Computed values

r²SCAN run on Mo6Nb5Sc in Immm, orthorhombic finished: energy of formation = 0.0 eV/atom
r²SCAN run on Ga3PdLa6 in Pnnm, orthorhombic finished: energy of formation = -0.5 eV/atom
r²SCAN run on Zn3Pt4La2Ge in P-4m2, tetragonal finished: energy of formation = -0.9 eV/atom
r²SCAN run on CuNi2Cr in P4/mmm, tetragonal finished: energy of formation = 0.0 eV/atom
r²SCAN+rVV10 run on LiRbCsI3 in Cmcm, orthorhombic finished: energy of formation = -1.6 eV/atom
r²SCAN+U run on AlCoF5 in C2/m, monoclinic finished: energy of formation = -3.2 eV/atom
r²SCAN+U run on CoRbFr2F6 in Immm, orthorhombic finished: energy of formation = -2.7 eV/atom
r²SCAN run on Mo3WNbTa in P21/m, monoclinic finished: energy of formation = -0.1 eV/atom
r²SCAN+rVV10 run on InSb3Se6 in P21/m finished: energy of formation = -0.4 eV/atom
r²SCAN run on Ba3AgAl4 in Pmmn finished: energy of formation = -0.3 eV/atom
r²SCAN+rVV10 run on NbRb3Br6 in P21/c, monoclinic finished: energy of formation = -1.6 eV/atom
r²SCAN run on ScZr4N in C2/c finished: energy of formation = -0.7 eV/atom
r²SCAN run on Pt2Sc in C2/m, monoclinic finished: energy of formation = -1.2 eV/atom
r²SCAN+U run on Ti5O8 in P1, triclinic finished: energy of formation = -3.2 eV/atom
r²SCAN run on La4O3N2 in C2/m, monoclinic finished: energy of formation = -2.6 eV/atom
r²SCAN run on MnNi5Pt2 in Pbam finished: energy of formation = -0.2 eV/atom